{"formula": "bare RuO2(110)", "case": "etch step CH3F(g) → CH3 (on 1 Ru) + F (on 1 Ru) (CH3F breaking its C-F bond), 1.18 nm² cell", "xc": "r2SCAN+rVV10", "remark": "r2SCAN+rVV10's magnetism here may be an artefact", "Bader charge of the reacting C atom at the transition state [e]": 0.00, "Bader charge of the reacting F atom at the transition state [e]": -0.58}
{"formula": "clean TiN(111) surface with titanium termination", "case": "etch step CH3F(g) → CH3 (on 3 Ti) + F (on 3 Ti) (CH3F breaking its C-F bond), cell area 0.93 nm²", "xc": "r2SCAN+rVV10", "remark": "r2SCAN+rVV10's magnetism here may be an artefact", "Bader charge of the reacting C atom at the transition state [e]": 0.20, "Bader charge of the reacting F atom at the transition state [e]": -0.74}
{"formula": "diamond(100)-(2×1), with one F on each dimer atom", "case": "etch step H(g) → H (on its neighbour C), with the surface's C-C parted (the first reaction of H• near the C-C back bond of (*C)2(*CF)CF), 1.01 nm² cell", "xc": "r2SCAN+rVV10", "Bader charge of the reacting C atom at the transition state [e]": -0.06, "Bader charge of the reacting H atom at the transition state [e]": 0.12}